At the r²SCAN molecular dynamics level, the recoil ejection of SiF from the surface of initially bare Si(100), with buckled dimers (p(2×2)), then modified (added F: 3.4 per nm²) (kick along the outward normal to the group SiF as a whole, which has 3 Si-Si bonds to the surface and whose Si lies 1.52 Å below the highest atom, 1.18 nm² cell at 0 K, one trajectory after a recoil of 8.549 eV) shows a vertical displacement of SiF at 8.97 fs of 0.52 Å, a vertical displacement of SiF at 18.73 fs of 1.02 Å, a vertical displacement of SiF at 30.37 fs of 1.51 Å, a vertical displacement of SiF at 45.29 fs of 2.01 Å, a vertical displacement of SiF at 64.11 fs of 2.56 Å and a vertical displacement of SiF at 82.23 fs of 3.01 Å.